LaSc2Ag2In2 intermetallic in R-3m, no. 166 by r2SCAN → bulk modulus B 62 GPa